- LuY2Fe9 [R-3m]: PBEsol+DMFT largest long-lived d-shell local moment in the paramagnetic state 1.299 μ_B, max. instantaneous d moment 2.135 μ_B, quasiparticle mass renormalisation 2.698
- Hf6HgBi2 [P-62m], on the lattice of Hf6ZnBi2: DFT-HSE06 calculated energy band gap 0.00 eV
- LaZrAgN [Cmcm]: DFT-r2SCAN V/N 19.6 Å3/atom
- Sn4CGe3 [P3m1]: HISS V/N 24.8 Å3/atom